1. Rb2SeCl4IBr (space group I4mm): PET-MAD-S 1.6 (machine-learned potential) (remark: doubtful: the cell and its end members may not have kept one structure) energy of mixing ΔE_mix (reference states: Rb₂SeCl₄Br₂ and Rb₂SeCl₄I₂, both in space group I4/mmm) 4.613 meV/atom